[PBE0-D3(BJ)//ωB97X-D3(BJ)] the gas-phase dissociation HfCl3(NCO) → HfCl2(NCO) + Cl (remark: not checked against measurements): 0 K bond dissociation energy = 5.23 eV
[HISS] β-Si3N4 (space group P6_3/m), iron interstitial defect, N↑ − N↓ equivalent to 3 μB at q = +1 and 2 μB at q = 0 (remark: such values missed their lab check): classical (Franck-Condon) emission energy for radiative electron capture at charge +1 = 0.56 eV, E_abs for electron photoemission to the conduction band from q = 0 (vertical) = 1.68 eV, vertical transition energy for radiative hole capture, initial charge state 0 = 4.95 eV, E_abs for hole photoemission to the valence band from q = +1 (vertical) = 6.07 eV